HfZrO4 in P21, S on O's site, an ordered alloy, on the 2a site with 2 Zr + 1 Hf + 1 O neighbours at a mean 2.21 Å by HSE06 hybrid DFT -> nearest-neighbour S–O distance, charge state +4 1.57 Å, Δr(S) from the lattice site, q = +4 1.23 Å, nearest-neighbour S–O distance, charge state +2 1.67 Å, Δr(S) from the lattice site, q = +2 0.28 Å, nearest-neighbour S–Zr distance, charge state 0 2.38 Å, Δr(S) from the lattice site, q = 0 0.44 Å
tungstia in P2₁/c, S_O center, on the 4e site with 2 W neighbours at a mean 1.97 Å by r2SCAN meta-GGA -> nearest-neighbour S–O distance, charge state +6 1.56 Å, Δr(S) from the lattice site, q = +6 2.09 Å, nearest-neighbour S–O distance, charge state +4 1.64 Å, Δr(S) from the lattice site, q = +4 1.73 Å, nearest-neighbour S–W distance, charge state 0 2.17 Å, Δr(S) from the lattice site, q = 0 0.66 Å